DFT results

Formula, System, Method, Remark, Entropy change on sublimation at 298 K and 1 bar [J/(mol K)]
solid Cd(diglyme)(hfac)2, "molecular solid, P-1, 4 f.u. per primitive cell", rev-vdW-DF2, "this method missed its lab check on differences between like compounds; probably too high, as the crystal has no thermal expansion or disorder", 286